According to r2SCAN+rVV10, an O atom (in C5H9O2; bonded to C, and to Si of the surface; accepting an H bond from O) of reacted acetylacetone (enol) (turned into C5H9O2 (with H from the slab, on Si)) on α-cristobalite SiO2(101) bearing 4.9 Si-H bonds per nm² (surface coverage 0.61 nm⁻²) (remark: other products may be lower) has a bond length O-C of 1.46 Å, a bond length O-Si (to the surface) of 1.62 Å, a hydrogen-bond length from H to its acceptor (accepted from O) of 1.87 Å and a height above the adsorbate-free surface's top heavy atom of 1.0 Å.

At the rev-vdW-DF2 level, SiH3N(CH3)2 adsorbed on Si-terminated tetragonal MoSi2(112) precovered with 8.1 CO per nm² (1.24 nm² cell) (remark: this method missed its lab check on clean surfaces; the surface itself rearranges; the layer rearranges into a lower form than its reference; the layer has a lower arrangement that the search missed; may include a further rebuilding of the surface) shows an adsorption energy (negative if bound) of -0.40 eV.